Within HSE06 (relaxed in HSE06), interstitial oxygen in amorphous InGaZnO₄ quenched at 270 K/ps (at a site where it rests at charge 0 as a peroxide ion, with O bonded to Ga at 1.84 Å, Zn at 2.01 Å, and O bonded to In at 2.13 Å) (remark: a learned potential made the glass; not checked against measurements, and a related check on crystals missed; one site in one model; a lower form of another sort isn't counted) is found to have a (−/2−) double acceptor level below the conduction band of 1.50 eV and a (−/2−) double acceptor level above the valence band of 0.91 eV.